Simulation summary

At the SevenNet-0+D3(BJ) (machine-learned potential) level, triclinic In₂SeS (#1) (remark: doubtful: it relaxed to a cell whose proportions differ from the given one's by over 8%) shows an E_mix (ref. InSe and InS, both C2/m) of 3.980 meV per atom.